Simulation summary

near-interface Ge dangling bond with two Si and one Ge back-bonds at SiO$_2$ on strain-relaxed Si$_{0.5}$Ge$_{0.5}$(001), 0.5 Å into the Si0.5Ge0.5 from interface 2, total charge 0, reaction: Ge-H + HCl → Ge-Cl + H2 / HSE06 hybrid DFT (remark: one path at one site in one model; not checked against measurements) / energy of the transition state with respect to a lone neutral passivated site and a free HCl molecule: 1.91 eV / E$_{FS}$ relative to isolated neutral passivated site + HCl(g): 0.77 eV / energy of the separated products relative to the separated reactants: 0.06 eV